Simulation summary

| compound | symmetry | system | theory | remark | result |
|---|---|---|---|---|---|
| titanium zinc carbide (Ti3ZnC) | P6_3/mmc, #194 | - | DFT-r2SCAN | - | electrical resistivity at 300 K 78.2 micro-ohm cm |
| MAX-phase niobium gallium carbide | - | biaxial ε_∥ = -1.5%, (0001) plane | MACE-MPA-0 (machine-learned potential) | - | min. optical phonon freq. at Γ (imag. as negative) 76.32 1/cm |
| Y2H2SeS3 | Pm, #6 | +1.5% [010] uniaxial strain | HSE06+D3(BJ) | - | calculated energy gap 2.83 eV |
| Au2Al2Se3Te | C2, #5 | - | r2SCAN+D3(BJ)-ATM | doubtful: it includes the strain energy of another functional's geometry | formation energy -0.50 eV per atom |
| Al3PN2 | P3m1, #156 | - | DFT-HSE06 | doubtful: it includes the strain energy of another functional's geometry | formation energy -0.93 eV per atom |
| ReSn4 intermetallic | Fmmm, #69 | constrained to the MnSn4 lattice | optB86b-vdW | - | calculated energy gap 0.00 eV |
| magnesium indium gallium oxide (MgInGaO4) | R3m, #160 | biaxial ε_∥ = -1%, (0001) plane | rVV10 | - | calculated lowest direct band-gap energy E_dir 2.234 eV |
| La2ScZn intermetallic | P4mm, #99 | - | DFT-PBEsol | - | near-Fermi-level density of states (DOS, window half-width ≈ 0.2 eV) 1.200 states/eV per atom; mean Fermi velocity ⟨v_F⟩ 2.830 10⁵ m/s; arithmetic mean of the Voigt and Reuss shear moduli 26.66 GPa; VRH Young's modulus 64.98 GPa; elastic constant C11 76.56 GPa; elastic constant C12 19.23 GPa |